{"compound": "triclinic Li5Nb6O18", "space_group": "P1", "method": "r²SCAN", "modulus of rigidity [GPa]": 63, "elastic modulus [GPa]": 158}